DFT results

compound, space group, case, method, result
Pt9Sn2Bi, "P4/mmm, no. 123", "neutral vacancy on the tin sublattice (V_{Sn}), supercell of 24 atoms", PBEsol, density of states within about 0.4 eV of the Fermi level 0.551 states/eV per atom
SrSiO3, Pna21, -, LDA, theoretical band gap 4.3 eV